Q: What does DFT-HSE06 give for K2PI5 (I4mm)?
A: The electron effective mass is 0.48 m_e.

Q: What does GW (G0W0 from HSE06) give for RbCa2TaO5 (Immm)?
A: The calculated E_gap is 5.6 eV.